DFT results

Sn-doped ZnO (P63mc, 6.25% of Zn sites substituted, 2.6×10²¹ cm⁻³), periodic array of neutral dopants, at the undoped r2SCAN lattice, no spin-orbit coupling by LAK on r2SCAN geometries (remark: not checked against measurements) -> mean energy of the Sn p level in the conduction band (above the valence band edge) 4.86 eV, bottom of the Sn p level in the conduction band (above the valence band edge) 4.66 eV, top of the Sn p level in the conduction band (above the valence band edge) 5.15 eV, filling of the Sn p level in the conduction band 0.0 %, share on Sn of the Sn p level in the conduction band 36 %